First-principles data

We ran PBEsol on nitrogen at the oxygen position (NO) (site 2 of 3) in Zr3GeO8 (Cmmm) (1 in 16) and found that its total spin moment ms of the cell is 1 μ_B and its maximum local spin moment is 0.570 μ_B.

When AlBN2 (P-4m2) is calculated with PBE+D3(BJ) (remark: doubtful: the cell and its end members may not have kept one structure), the mixing energy relative to BN and AlN in the F-43m structure is 329.4 meV/atom.

We ran LAK on neutral interstitial carbon (C_i) in hexagonal close-packed Os (36-atom cell, from the pure elements) (remark: doubtful: it includes the strain energy of another functional's geometry) and found that its defect formation enthalpy ΔHf is 3.72 eV.

We ran LDA on the (010) surface of AuCuSb (Pmm2) (10.5 Å film) and found that its electronic DOS in a window of about ±0.2 eV centered on the Fermi energy is 0.339 states/eV per atom.

When the (110) surface of FePt2Ni (Pmmm) (6.5 Å film) is calculated with PBEsol, the electronic DOS in a window of about ±0.2 eV centered on the Fermi energy is 1.083 states/eV per atom, the spin polarization around the Fermi energy is -53.70 % and the maximum local spin moment is 3.090 μ_B.

We ran SevenNet-l3i5 (machine-learned potential) on Sn2Ge2CSi7 (Cm) and found that its Voigt–Reuss–Hill shear modulus is 24.91 GPa, its E_Hill is 66.68 GPa and its maximum zone-centre vibrational frequency of the computational cell is 659.0 cm⁻¹.

When Sn2GeSiN4 (Pma2) is calculated with SevenNet-0 (machine-learned potential), the Voigt–Reuss–Hill shear modulus is 44.59 GPa, the E_Hill is 114.7 GPa, the maximum zone-centre vibrational frequency of the computational cell is 750.5 cm⁻¹, the isotropic Poisson ratio (VRH) is 0.286, the longitudinal sound velocity vl (polycrystalline) is 5.008 km/s and the transverse wave speed cT in a polycrystalline solid is 2.742 km/s.

When Y3InGa3AlN8 (Pm) is calculated with LDA, the volume per atom is 13.8 Å³/atom.

We ran PBEsol on the (110) facet of CrRuCuIn (P4mm) (9.1 Å film) (remark: not the ground state; doubtful: the cells may differ in a second way, such as a distortion that only some of them made, so their differences needn't come from the stated change) and found that its work function φ is 4.56 eV.

When the (110) surface of BeZnSe2 (I-42d) (3.9 Å film) is calculated with HSE06@PBE, the E_vac − E_VBM is 6.80 eV.

We ran r²SCAN on a neutral vacant titanium site (VTi) (site 2 of 3) in ZrTi5N6 (C2/m) (36-atom cell, from the pure elements) (remark: doubtful: it includes the strain energy of another functional's geometry) and found that its defect formation enthalpy ΔHf is 3.39 eV.

We ran LDA on the (001) facet of rocksalt MgO (8.3 Å film) and found that its surface energy σ is 1.17 J m⁻². In experiments on it, the surface energy is 1.2 J/m² (rock-salt, (001) face).

When Sn3CSi8 (C222) is calculated with PET-OMat-S (machine-learned potential), the formation enthalpy is 0.23 eV atom⁻¹.

We ran PET-OMat-S (machine-learned potential) on a substitutional zinc atom (ZnNi) in fcc Ni (1 in 27) and found that its substitution energy E_sub is -0.40 eV.

We ran PBEsol on the (11-20) facet of PbAs2O6 (P-31m) (10.0 Å film) (remark: doubtful: it includes the strain energy of another functional's geometry) and found that its surface energy σ is 0.73 J m⁻².

We ran SevenNet-l3i5+D3(BJ) (machine-learned potential) on InGaSe2 (P63mc) (remark: without LO-TO splitting) and found that its highest-frequency Γ mode without LO–TO splitting is 258 cm⁻¹.

When neutral interstitial oxygen (O_i) in alpha-LaC2 (24-atom cell) is calculated with r²SCAN, the largest displacement magnitude among host-lattice atoms is 0.328 Å.

We ran RPBE on the (110) facet of Ti2TaAl3 (Pmmm) (6.9 Å film) and found that its electronic DOS in a window of about ±0.2 eV centered on the Fermi energy is 0.989 states/eV per atom.

We ran r²SCAN on a neutral vacant lithium site (VLi) in LiMgN (Pnma) (24-atom cell, from the pure elements) (remark: doubtful: it includes the strain energy of another functional's geometry) and found that its defect formation enthalpy ΔHf is 2.15 eV.

When the (100) facet of RuPdGe2 (P21) (9.7 Å film) is calculated with PBE, the electronic DOS in a window of about ±0.2 eV centered on the Fermi energy is 0.332 states/eV per atom.

When a thin (110)-oriented layer of AlSb (about 8 Å thick, with As for the outermost Sb) is calculated with PBEsol+D3(BJ), the work function φ is 4.90 eV.

We ran vdW-DF-C09 on a sheet of NbWTe4 (Cm) (1 layer) and found that its electronic DOS in a window of about ±0.2 eV centered on the Fermi energy is 0.675 states/eV per atom.

When gallium at the aluminum position (GaAl) in B1 AlN (1 in 27) is calculated with PBE0@PBE, the computed widest band gap in the vicinity of the Fermi level is 6.189 eV and the computed energy separation between the highest filled and lowest empty states is 6.189 eV. Experiment gives undoped AlN (wurtzite, P63mc) a band gap of 6.28 eV (300 K).

We ran PBE on the (11-20) facet of Si2CGe (R3m) (3.6 Å film) and found that its E_vac − E_VBM is 5.01 eV.